Computed values

Al₂CNZr₄ (P3̄m1) (-4.5% uniaxial strain along [11-20]) was studied in GGA-PBEsol, where its lattice constant a equals 3.243 Å, its lattice constant c equals 14.57 Å, its density equals 5.720 g/cm³, its mean distance to the nearest neighbour equals 2.417 Å, its shortest distance from Al to its first shell of neighbours equals 2.976 Å and its longest distance from Al to its first shell of neighbours equals 3.243 Å.